Formula, Symmetry, System, Functional, Remark, Result
rhombohedral AcCoO3, "R-3c, rhombohedral", -, r2SCAN, -, ΔH_f -2.53 eV per atom
rhombohedral SrMo2O5, "R3m, rhombohedral", -, r2SCAN, -, magnetic moment per atom 0.00 Bohr magnetons per atom
rhombohedral Sc6SbO12, "R-3, rhombohedral", -, r2SCAN, the magnetic order is undecided, magnetic moment per atom 0.05 Bohr magnetons per atom
cubic K4LiBi11Fe12O38, "F-43m, cubic", -, r2SCAN+rVV10, -, largest atomic magnetic moment 3.74 μ_B; saturation magnetization 0.00 T; energy of the lowest non-ferromagnetic order relative to the ferromagnetic state -224 meV per magnetic atom
(10-11)-oriented rhombohedral NiTh5N4 surface, "R3m, rhombohedral", NSP calculation, r2SCAN, perhaps lowered by a distortion, E_surf 1.14 J m-2
rhombohedral NaSiB3, "R-3m, rhombohedral", -, r2SCAN, -, V/N 11.8 Å3/atom
cubic HfPdGe, "F-43m, cubic", -, r2SCAN, -, calculated energy band gap 0.66 eV
triclinic InRhVO6, "P-1, triclinic", -, r2SCAN, -, volumetric mass density 5.57 g cm⁻³; energy relative to the most stable decomposition products 49 meV atom⁻¹; cohesive energy (E_coh) 5.07 eV per atom; Fermi-level density of states 0.11 per eV per atom